formula, system, theory, remark, result
amorphous In-Ga-Zn-O (In:Ga:Zn = 1:1:2), "O atom (neighbours Zn at 1.88 Å (which has 4 O), Zn at 1.94 Å (4 O), Zn at 2.00 Å (4 O); 1.52 Å from the defect) at an O vacancy holding one H (charge -1; as H on metal; the missing O was bonded to 1 Ga and 2 Zn; nearest metals Zn at 1.6 Å, Zn at 1.9 Å, Ga at 2.0 Å, Zn at 2.9 Å and Ga at 3.3 Å)", r2SCAN, "such values missed their lab check; a learned potential made the glass; it may ionize in a larger cell; metals trap two of the electrons, and in HSE06 such forms are almost never as stable as charge +1", ¹⁷O quadrupole coupling constant (C_Q) 5.19 MHz; EFG tensor asymmetry 0.41
non-crystalline Ga-Zn oxide of metal composition Ga:Zn = 1:2, "O atom (bonded to 2 Ga and 1 Zn; 2.62 Å from the defect) at interstitial H (charge -1; as a hydroxyl; nearest metals Zn at 2.4 Å, Ga at 2.4 Å, Zn at 2.4 Å, Zn at 2.7 Å and Zn at 2.7 Å)", LAK on r2SCAN geometries, "such values missed their lab check; a learned potential made the glass; metals trap two of the electrons, and in HSE06 such forms are almost never as stable as charge +1", ¹⁷O quadrupole coupling constant (C_Q) 5.39 MHz